When CrPtTe4 (chromium platinum telluride) in P-3m1 is calculated with DFT-PBEsol, the lowest optical phonon at the zone centre (negative if imaginary) is 34.82 cm⁻¹.

When La3ScGe3 in P-6m2 is calculated with PET-OMAD-S (machine-learned potential) (remark: doubtful: it relaxed to a cell whose proportions differ from the given one's by over 8%), the lowest optical phonon at the zone centre (negative if imaginary) is 65.32 cm⁻¹.

When intermetallic RhCo in Pmmn is calculated with DFT (LDA), the lowest optical phonon at the zone centre (negative if imaginary) is 145.3 cm⁻¹.

When Fe2CoPd in P4/mmm is calculated with EAM (force field), the lowest optical phonon at the zone centre (negative if imaginary) is 127.6 cm⁻¹.

When Al4PAs2Sb in P3m1 is calculated with PET-MAD-S 1.6 (machine-learned potential), the lowest optical phonon at the zone centre (negative if imaginary) is 52.47 cm⁻¹.

We ran DFT-PBE on ordered In0.4Ga0.2Al0.4Sb in R3m and found that its lowest optical phonon at the zone centre (negative if imaginary) is 25.91 cm⁻¹.

We ran SevenNet-l3i5 (machine-learned potential) on ordered GaP0.8As0.2 in Cm and found that its lowest optical phonon at the zone centre (negative if imaginary) is 76.13 cm⁻¹.

When ordered Sb2S1.5Te1.5 in Cm is calculated with MACE-MPA-0+D3(BJ) (machine-learned potential), the lowest optical phonon at the zone centre (negative if imaginary) is 45.56 cm⁻¹.